According to DFT (PBEsol), orthorhombic Zn4SSe2Te (space group Pmm2) (at 2 GPa) has a V/N of 22.2 Å³ per atom.
According to DFT (r2SCAN), trigonal NbTaVN3 (space group P3m1) has a near-Fermi-level density of states (DOS, window half-width ≈ 0.2 eV) of 0.578 states/eV per atom.
At the PET-OMat-S (machine-learned potential) level, hexagonal Cu2Ni5Ru (space group P-6m2) (remark: without LO-TO splitting) shows a highest optical phonon frequency at Γ of 285 1/cm.
According to DFT (r2SCAN), trigonal Au2Pd2AgNi (space group P3m1) has a magnetization M of 0.15 Bohr magnetons per atom.